Computed values

- amorphous 1:1:2 indium-gallium-zinc oxide, O atom (neighbours Ga at 1.87 Å (which has 4 O), Zn at 1.98 Å (4 O), In at 2.12 Å (4 O), Zn at 2.20 Å (5 O); 3.85 Å from the defect) at an O vacancy holding one H (charge 0; as H on metal; the missing O was bonded to 2 In and 2 Zn; nearest metals In at 2.0 Å, Zn at 2.1 Å, In at 2.2 Å, Zn at 2.2 Å and Zn at 3.5 Å): HSE06 on r²SCAN geometries (remark: a learned potential made the glass; this form is never the stable one in HSE06) s-like net spin within the atom's PAW radius 0.007 electrons, p spin population ρp inside the atom's PAW sphere 0.052 electrons